r2SCAN meta-GGA run on AlLa3O (Pm-3m, #221) finished: EPC constant λ = 0.295, electron MFP at room temperature = 8.407 nm
TPSS run on FrAgHgS2 (I-4m2) finished: me* = 0.13 m0
PBEsol+DMFT run on NiCoBaAs2 (I-4m2, #119), fixed BaCoNiP2 cell finished: theoretical band-gap energy = 0.0 eV
r2SCAN meta-GGA run on GaBiO3 (Cm, #8), +1% isotropic strain within the (001) plane finished: elastic strain energy = 1.506 meV atom⁻¹, direction-averaged in-plane stress σip (positive for tension) = 2.014 GPa
r2SCAN meta-GGA run on Zr2CaSO8 (Cmmm, #65) (remark: doubtful: two programs disagree under PBEsol; without LO-TO splitting) finished: top zone-centre optical mode = 837 cm⁻¹
MEAM (force field) run on Pt2Mo (Immm, #71), uniaxially strained by -3% along [010], zero transverse strain (remark: without LO-TO splitting) finished: top zone-centre optical mode = 236 cm⁻¹
HSE06 hybrid DFT run on In2AuCu (P4/mmm, #123), external pressure of 10 GPa finished: mean atomic volume = 17 Å3/atom
GGA-PBEsol run on InCuSiSe4 (I-4, #82) finished: ΔHf = -0.4 eV/atom
SG4 run on Ru2Ni (P-3m1, #164) finished: orientationally averaged ρλ figure of merit = 4.370 10⁻¹⁶ Ω m², ab-plane ρ × λ = 3.869 10⁻¹⁶ Ω m², bulk resistivity × MFP, c direction = 5.902 10⁻¹⁶ Ω m², Poisson's ratio νH in the Hill approximation = 0.285, longitudinal wave speed cL in a polycrystal = 6.493 km s⁻¹, vt (polycrystal) = 3.562 km s⁻¹
r²SCAN+D3(BJ) run on BiPTe2I2 (Pm, #6) finished: mean atomic volume = 35 Å3/atom
r2SCAN meta-GGA run on Ca2MoO5 (C2), at 9 GPa finished: theoretical band-gap energy = 3.2 eV
r2SCAN meta-GGA run on Sn2YCd (P4/mmm, #123) finished: mean atomic volume = 25 Å3/atom
r2SCAN meta-GGA run on RhMo (Cmmm, #65) finished: mean atomic volume = 15 Å3/atom
GGA-PBEsol run on zinc-blende AlAs (F-43m), +1.5% biaxial strain in the (110) plane finished: theoretical lowest direct bandgap = 1.586 eV; vs experiment: unstrained AlAs (F-43m): smallest direct gap 3.0 eV (298 K)
vdW-DF-cx run on TaW2N3 (P63mc) finished: density of states N(E) averaged over approximately EF ± 0.4 eV = 0.682 states/eV per atom
HSE06 hybrid DFT run on InAg2PdCo (P3m1, #156) finished: net magnetization = 0.4 μB per atom